Calculated properties

gaseous Nb2(OiPr)8(OMe)2 in the saturated vapor over solid Nb2(OiPr)8(OMe)2, hypothetical molecular crystal built by substitution in the Ta analogue's structure, P-1, 1 f.u. in the primitive cell by r2SCAN+rVV10//rev-vdW-DF2 (remark: the same calculation in rev-vdW-DF2 missed its lab check on differences between like compounds; melting and decomposition are ignored; a very soft mode may overstate the entropy and pressure) -> mole fraction (at the temperature where the vapor pressure is 1 Torr) 0.021
gaseous MnC12H17N3 in the saturated vapor over solid Mn2(C7H12N3)2(C5H5)2 (C7H12N3 has SMILES C1CN=C2[N-]CCCN2C1), P-1 molecular crystal with 1 formula unit in the primitive unit cell by PBE0-D4//rev-vdW-DF2 (remark: the same calculation in rev-vdW-DF2 missed its lab check on differences between like compounds; melting and decomposition are ignored; this method overstates metal-organics' vapor pressures, on average over tenfold; the crystal's bond lengths may be wrong, to judge by measurements; a very soft mode may overstate the entropy and pressure) -> mole fraction (at the temperature where the vapor pressure is 1 Torr) 0.075